Computed values

[MACE-MPA-0 (machine-learned potential)] ordered AgTa0.5Nb0.5O3 (space group R3): lowest optical-branch frequency at the BZ center (negative for an imaginary mode) = 60.55 cm⁻¹
[DFT-LDA] MgScGaO4 (space group R3m), +3% uniaxial strain parallel to [0001]: volume = 11.2 A^3/atom
[PBE+D3(BJ)] TaMoS2Se2 (space group P-6m2), under biaxial strain of +1.2% in the (0001) plane: lowest optical-branch frequency at the BZ center (negative for an imaginary mode) = 24.05 cm⁻¹
[DFT (PBEsol)] Ba2MnVO6 (space group P4/mmm): volume = 11.8 A^3/atom
[PET-OMat-S (machine-learned potential)] ordered In0.6Al0.4P (space group I-4m2): volume = 24.0 A^3/atom
[DFT (PBE)] ZrSn3S8 (space group R-3m): calculated minimum vertical band gap = 0.743 eV
[PBE+D3(BJ)] Al2B2N3As (space group R3m), at 1 gigapascals: volume = 10.1 A^3/atom
[PBEsol+D3] ordered AlTe0.25Se0.5S0.25, two-dimensional structure, uniaxially strained in-plane by +2%, normal to a shortest lattice vector: calculated band-gap energy = 1.37 eV
[MACE-MPA-0 (machine-learned potential)] Y2PCl3 (space group P4/mmm): C44 = 13.97 GPa
[PET-MAD-S 1.6+D3(BJ) (machine-learned potential)] InSbSeTe2 (space group R3m), -4.5% biaxial strain in the (0001) plane: volume = 28.3 A^3/atom
[DFT (PBE)] BaZnNF (space group P4/nmm): volume = 16.5 A^3/atom
[revPBE] alpha-NaAlO2, +1% uniaxial strain parallel to [1-100] (remark: doubtful): reciprocal of the direction-averaged inverse hole effective mass = 2.455 mₑ
[DFT (PBE)] Al2O3 (space group R3m), -1.5% uniaxial strain parallel to [11-20]: calculated minimum vertical band gap = 4.069 eV [experimental value: unstrained Al2O3 (α, R-3c): band gap = 8.8 eV (300 K)]
[PBEsol+D3(BJ)] In5AlN6 (space group P3m1): ΔHf = -0.39 eV/atom
[DFT (PBE)] ordered OsIn0.5Ga0.5Zn2 (space group R-3m): ΔHf = 0.37 eV/atom
[DFT (PBEsol)] NaBiS2 (space group I41/amd), +3% biaxial strain in the (001) plane, other dimensions held: average electron effective mass = 0.16 mₑ
[mBJ] Zn2SnGeO6 (space group R3), +1.6% biaxial strain in the (10-10) plane: calculated minimum vertical band gap = 2.652 eV
[DFT-LDA] body-centered cubic Ta: B0 = 217 GPa [experimental value: bulk modulus = 194 GPa (bcc, isothermal, Birch-Murnaghan fit, static compression)]
[r2SCAN meta-GGA] ordered Hf0.75Ti0.25O2 (space group Pmm2): calculated minimum vertical band gap = 3.232 eV
[r2SCAN meta-GGA] LiPd2Ga (space group Fm-3m), same cell size and shape as LiPd2Sn: DOS near EF (about ±0.2 eV) = 0.462 states/eV per atom, average Fermi velocity = 6.510 10⁵ m/s
[PET-OMat-S (machine-learned potential)] FeNiB2 (space group Pmc21), -0.8% uniaxial strain parallel to [010]: volume = 7.9 A^3/atom
[DFT (PBEsol)] Lu2AlAs3 (space group P-6m2): volume = 21.3 A^3/atom
[rev-vdW-DF2] PbSnBr2I2 (space group Pm), +2.4% biaxial strain in the (001) plane: calculated minimum vertical band gap = 1.763 eV
[DFT (PBEsol)] Sc3InGa2N6 (space group P3m1), under biaxial strain of -3.6% in the (0001) plane, other dimensions fixed (remark: doubtful: two programs disagree under PBEsol): E_strained − E_unstrained = 51.20 meV per atom
[DFT (PBE)] ordered Hf0.2Zr0.4Ti0.4N (space group C2/m), under biaxial strain of -1% in the (001) plane: maximum distance from N to its first-shell neighbors = 2.309 Å, perpendicular strain ε⊥ along the (001) normal = 0.659 %
[DFT (PBEsol)] ordered GaHf0.5Zr0.5P2F (space group Imm2), at 6 gigapascals: a-axis lattice constant = 3.778 Å, b-axis lattice constant = 14.79 Å, c-axis lattice parameter = 6.304 Å, mass per unit volume = 5.383 g/cm3, average nearest-neighbour interatomic distance = 2.261 Å, smallest first-neighbour distance of fluorine = 2.093 Å
[DFT (PBE)] TiCoIrAl (space group Pmmm): a-axis lattice constant = 3.299 Å, b-axis lattice constant = 4.035 Å, c-axis lattice parameter = 4.076 Å, mass per unit volume = 9.974 g/cm3, average nearest-neighbour interatomic distance = 2.606 Å, smallest first-neighbour distance of aluminum = 2.606 Å
[DFT (PBEsol)] InGa3Al2P6 (space group P3m1): ΔHf = -0.41 eV/atom
[DFT (PBE)] AlInO3 (space group R-3c): a-axis lattice constant = 5.230 Å, c-axis lattice parameter = 13.02 Å, mass per unit volume = 6.131 g/cm3, average nearest-neighbour interatomic distance = 1.964 Å, smallest first-neighbour distance of aluminum = 1.932 Å, maximum distance from Al to its first-shell neighbors = 1.932 Å
[PET-OMat-S (machine-learned potential)] PtPdSi2 (space group Pmc21): volume = 15.2 A^3/atom
[DFT (PBE)] SnWSe4 (space group P2/m): DOS near EF (about ±0.2 eV) = 0.384 states/eV per atom
[DFT (PBEsol)] Li2SiO3 (space group Cmc21): ΔHf = -2.62 eV/atom [experimental value: formation enthalpy = -1648.1 kJ/mol, or -2.8469 eV/atom (298 K)]